Simulation summary

Compound  Space group  Theory  Maximum altermagnetic splitting ΔE_max [eV]  Average altermagnetic spin splitting [eV]  Energy of the lowest non-altermagnetic order relative to the lowest altermagnetic order [meV per magnetic atom]
NaAgOs2O6  P2/c  r2SCAN meta-GGA  0.17  0.033  96.8